Q: What does DFT (r2SCAN) give for K$_{3}$Cu$_{3}$Sb$_{2}$ (R$\bar{3}$m)?
A: The magnetic moment per atom is 0.00 Bohr magnetons per atom.

Task: estimate the RPBE result for the (001) TaMo$_{2}$Te$_{4}$ surface (P$\bar{1}$) (slab: large).
Answer: RPBE ΔE$_{ads}$(*C) 0.89 eV, RPBE ΔE$_{ads}$(*O) -0.76 eV and ΔE_C* − ΔE_O* (RPBE) 1.65 eV

Q: What does DFT (r2SCAN) give for rock-salt MnN?
A: The cell volume per atom is 9.2 Å³ per atom.

Q: What does DFT (r2SCAN) give for the (100) AcRu$_{2}$Ge$_{2}$ surface (Fddd)?
A: The specific surface energy is 1.40 J/m^2.

Q: What does DFT (r2SCAN) give for Co$_{2}$IrPd$_{7}$ (P4/mmm)?
A: The magnetic moment per atom is 0.77 Bohr magnetons per atom.

Q: What does r2SCAN+rVV10 give for α-Bi2O2(SeO3) (Aem2)?
A: The ΔH$_{f}$ is -1.26 eV per atom.
In experiments on it, the formation enthalpy is -902.5 kJ/mol (polycrystal, 298.15 K, solution calorimetry).

Q: What does r2SCAN+rVV10 give for Cd$_{7}$I$_{12}$ (P2/m)?
A: The shear modulus of elasticity is 8 GPa and the Young's modulus E is 20 GPa.

Task: estimate the DFT (r2SCAN) result for the (221) W$_{2}$Tc$_{3}$ surface (P4$_{2}$/mnm).
Answer: specific surface energy 3.32 J/m^2

Q: What does hybrid DFT (HSE06) give for ordered Ba$_{0.75}$Sr$_{0.25}$O (R$\bar{3}$m)?
A: The theoretical smallest valence-to-conduction band separation at the same k-point is 3.58 eV and the theoretical band gap including spin-orbit coupling is 3.54 eV.

Task: estimate the DFT (r2SCAN) result for ScAgAl$_{3}$ (Cmmm).
Answer: ΔH$_{f}$ -0.23 eV per atom

Task: estimate the r2SCAN+U+rVV10 result for Mn$_{3}$H$_{13}$P$_{7}$O$_{17}$ (P1) (remark: the magnetic order is undecided).
Answer: maximum magnetic moment on an individual atom 4.29 Bohr magnetons, μ_0M_s 0.00 T and lowest energy among non-FM spin configurations, referenced to FM -2 meV per magnetic atom

Task: estimate the RPBE result for CsZr$_{14}$S$_{12}$ (Cmmm) (compare: mixture).
Answer: volume V from the Hammer–Hansen–Nørskov functional (RPBE) 21.55 Å³ per atom and RPBE formation energy -1.328 eV per atom

Q: What does DFT (r2SCAN) give for Li$_{18}$ScHf$_{3}$Zr$_{5}$N$_{17}$ (P1)?
A: The magnetic moment per atom is 0.00 Bohr magnetons per atom.

Task: estimate the HSE06+D3 result for RbKLiAlAs$_{2}$ (C2/m).
Answer: theoretical smallest valence-to-conduction band separation at the same k-point 2.66 eV, theoretical band gap including spin-orbit coupling 2.53 eV, mass density 3.58 g/cm³ and energy relative to competing phases 3 meV atom⁻¹

Task: estimate the r2SCAN+U+rVV10 result for Co$_{2}$TcO$_{4}$(OH)$_{3}$ (P$\bar{3}$) (remark: the magnetic order is undecided).
Answer: magnetic moment per atom 0.23 Bohr magnetons per atom

Q: What does r2SCAN+rVV10 give for Y$_{9}$Bi$_{2}$RuSe$_{6}$ (R$\bar{3}$)?
A: The theoretical electronic band gap is 0.00 eV.

Q: What does DFT (r2SCAN) give for the neutral O vacancy in thortveitite-type Sc$_{2}$Ge$_{2}$O$_{7}$ (C2/m) (O-rich regime)?
A: The E$_{form}$ is 3.05 eV.

Task: estimate the DFT (r2SCAN) result for Li$_{4}$Ga$_{7}$Nb$_{5}$O$_{10}$ (P$\bar{6}$m2).
Answer: cell volume per atom 12.0 Å³ per atom

Q: What does DFT (r2SCAN) give for the (010) surface of BaAu2SnSe4 (C2221)?
A: The specific surface energy is 0.31 J/m^2.

Task: estimate the DFT (r2SCAN) result for the (10-17) surface of NiGeO3 (R-3).
Answer: specific surface energy 1.24 J/m^2

Q: What does r2SCAN+U give for CuNiVO4 (Cmcm)?
A: The cell volume per atom is 10.7 Å³ per atom.

Task: estimate the the Bethe-Salpeter equation (on r2SCAN's bands) result for La$_{4}$O$_{5}$Te (I$\bar{4}$) (gap: HSE06).
Answer: Bethe-Salpeter binding energy E$_{b}$ of the first singlet exciton 0.367 eV, energy of the first bright exciton relative to the lowest singlet exciton 0.000 meV, energy of the first non-dark singlet exciton relative to the lowest singlet 0.000 meV, total oscillator strength density of the lowest-lying bright exciton 0.91 per nm³, f$_{osc}$ (first bright exciton, optimal polarization) 2.7 per nm³ and energy of the lowest singlet exciton relative to the lowest triplet 40.3 meV

Task: estimate the DFT (r2SCAN) result for Co$_{4}$NiPt$_{4}$ (Cmcm).
Answer: ΔH$_{f}$ -0.06 eV per atom

Q: What does r2SCAN+rVV10 give for AcSCl (R$\bar{3}$m)?
A: The compression modulus is 58 GPa.